DFT results

clean (0001) facet of Ru, (cyclopentadienyl)tris(dimethylamido)hafnium adsorbed on a full inhibitor layer of butylphosphonic acid (bound by BuPO3H2 → PC4H10O3* + ½ H2; 5.7 per nm²), less one molecule per cell,, 1.57 nm² cell by optB88-vdW//r²SCAN+rVV10 (remark: not checked against measurements; the reference layer relaxed to a lower form) → molecular adsorption energy (negative if bound) -0.86 eV
pristine (100) surface of TiN, tricarbonyl(cycloheptatriene)molybdenum adsorbed on a full inhibitor layer of acetic acid (bound by AcOH → C2H3O2* + ½ H2; 5.6 per nm²), 1.78 nm² cell by rev-vdW-DF2//r²SCAN+rVV10 (remark: not checked against measurements) → molecular adsorption energy (negative if bound) -0.49 eV
Cl-covered m-HfO₂(-111) (terminal: 2.3 nm⁻², bridging: 6.9 nm⁻²), bis(ethylcyclopentadienyl)ruthenium adsorbed, 1.31 nm² cell by r²SCAN+rVV10 (remark: not checked against measurements; includes the strain of a crowded layer) → molecular adsorption energy (negative if bound) -0.72 eV
amorphous TiO₂ with 4.1×10¹⁴ OH/cm², H2O adsorbed on a full inhibitor layer of bis(dimethylamino)dimethylsilane (bound by SiMe2(NMe2)2 + H* → SiC4H12N* + C2H7N; 2.0 per nm²), 1.46 nm² cell by optB88-vdW//r²SCAN+rVV10 (remark: r2SCAN+rVV10 missed its lab check on layers' densities and losses; one patch of a glass that a learned potential made) → molecular adsorption energy (negative if bound) -0.67 eV
methylated amorphous SiO₂ as a model for SiOCH, with 2.8 Si–CH₃ nm⁻² and 1.4 OH nm⁻², tetrakis(dimethylamido)hafnium adsorbed on a full inhibitor layer of acetic acid (bound by AcOH + OH* → C2H3O2* + H2O; 0.7 per nm²), 1.45 nm² cell by rev-vdW-DF2//r²SCAN+rVV10 (remark: not checked against measurements; one patch of a glass that a learned potential made; the slab may have a lower form) → molecular adsorption energy (negative if bound) -0.71 eV
clean (110) facet of W, bis(diethylamino)silane adsorbed, 1.13 nm² cell by RPBE//r²SCAN+rVV10 (remark: not checked against measurements; crowded by its periodic images) → molecular adsorption energy (negative if bound) -1.37 eV
clean (111) facet of Cu, pinacolborane adsorbed, 0.88 nm² cell by optB88-vdW//r²SCAN+rVV10 (remark: not checked against measurements) → molecular adsorption energy (negative if bound) -0.61 eV
amorphous MoO3 with 4.1 OH per nm² (a model of molybdenum's native oxide), HfCl4 adsorbed on a full inhibitor layer of 3-hexyne (bound by hexyne + H* → C6H11*; 2.7 per nm²), 1.46 nm² cell by r²SCAN+rVV10 (remark: not checked against measurements; one patch of a glass that a learned potential made) → molecular adsorption energy (negative if bound) -0.99 eV
OH- and NH-terminated β-Si₃N₄(0001) (6.0 OH/nm², 6.0 NH/nm²), bis(ethylcyclopentadienyl)ruthenium adsorbed on a full inhibitor layer of bis(dimethylamino)dimethylsilane (bound by SiMe2(NMe2)2 + H* → SiC4H12N* + C2H7N; 2.0 per nm²), less one molecule per cell,, 1.50 nm² cell by ωB97M-V//r²SCAN+rVV10 (remark: not checked against measurements; the slab has a lower form) → molecular adsorption energy (negative if bound) -1.26 eV
amorphous Al2O3 with 7.2 OH per nm², Mo(CO)6 adsorbed on a full inhibitor layer of butylamine (bound by BuNH2 + OH* → C4H10N* + H2O; 3.6 per nm²), 1.11 nm² cell by rev-vdW-DF2//r²SCAN+rVV10 (remark: not checked against measurements; one patch of a glass that a learned potential made; the slab has a lower form) → molecular adsorption energy (negative if bound) -0.30 eV
bare Pt(111), HfCl4 adsorbed, 1.07 nm² cell by optB88-vdW//r²SCAN+rVV10 (remark: not checked against measurements; its electronic state is in doubt) → molecular adsorption energy (negative if bound) -1.52 eV
a-Si₂N₂O with NH₂, OH and NH surface densities of 1.7, 3.4 and 3.4 nm⁻², aniline adsorbed, 1.18 nm² cell by ωB97M-V//r²SCAN+rVV10 (remark: not checked against measurements; one patch of a glass that a learned potential made; the slab has a lower form) → molecular adsorption energy (negative if bound) -0.84 eV
clean (110) facet of Mo, pyrrole adsorbed, 1.12 nm² cell by r²SCAN+rVV10 → molecular adsorption energy (negative if bound) -2.50 eV